Simulation summary

Q: What does r2SCAN give for Zn2MoPN5 [Cc, no. 9]?
A: The ρ_calc is 4.58 g/cm^3, the signed distance to the hull of all other phases (positive above) is 140 meV per atom and the E_coh per atom is 4.36 eV/atom.

Task: estimate the r2SCAN result for Na2Hg2O3 [Imm2, no. 44].
Answer: ρ_calc 7.09 g/cm^3, signed distance to the hull of all other phases (positive above) 56 meV per atom and E_coh per atom 2.58 eV/atom

Task: estimate the r2SCAN+rVV10 result for RbZn3Sb3 [Pm-3n, no. 223].
Answer: ρ_calc 5.21 g/cm^3, signed distance to the hull of all other phases (positive above) 63 meV per atom, E_coh per atom 2.23 eV/atom and density of states at the Fermi level 0.47 per eV per atom

Task: estimate the r2SCAN result for Y3Co13B2 [P6/mmm, no. 191].
Answer: ρ_calc 7.60 g/cm^3, signed distance to the hull of all other phases (positive above) 52 meV per atom, E_coh per atom 4.95 eV/atom and density of states at the Fermi level 0.91 per eV per atom

Task: estimate the r2SCAN result for Lu3O4F [Cc].
Answer: ρ_calc 9.36 g/cm^3 and E_coh per atom 7.01 eV/atom

Task: estimate the r2SCAN result for NiGa3 [P4/mmm].
Answer: ρ_calc 7.52 g/cm^3, E_coh per atom 3.37 eV/atom and density of states at the Fermi level 0.43 per eV per atom

Task: estimate the PBEsol result for CsBiHf2O6 [Pmc2_1, no. 26].
Answer: ρ_calc 9.04 g/cm^3

Q: What does r2SCAN give for Cu4Zn3Ga6 [R3] (no spin)?
A: The ρ_calc is 7.55 g/cm^3, the E_coh per atom is 2.80 eV/atom and the density of states at the Fermi level is 0.286 per eV per atom.

Q: What does r2SCAN+rVV10 give for MoBr2Cl [Pmmn, no. 59]?
A: The ρ_calc is 4.42 g/cm^3 and the E_coh per atom is 3.50 eV/atom.

Task: estimate the r2SCAN+rVV10 result for CuCo2S4 [Fd-3m, no. 227].
Answer: ρ_calc 4.96 g/cm^3, signed distance to the hull of all other phases (positive above) -45 meV per atom, E_coh per atom 4.31 eV/atom and density of states at the Fermi level 0.57 per eV per atom
When it is measured, the density is 4.85 g/cm³ (carrollite, mineral, given as specific gravity).

Task: estimate the PBE result for AgF4 [Cmc2_1, no. 36].
Answer: ρ_calc 3.46 g/cm^3, signed distance to the hull of all other phases (positive above) 43 meV per atom, E_coh per atom 2.21 eV/atom and density of states at the Fermi level 0.14 per eV per atom

Q: What does r2SCAN give for NaGaSi2N4 [Pc, no. 7]?
A: The ρ_calc is 3.98 g/cm^3, the signed distance to the hull of all other phases (positive above) is 91 meV per atom and the E_coh per atom is 5.04 eV/atom.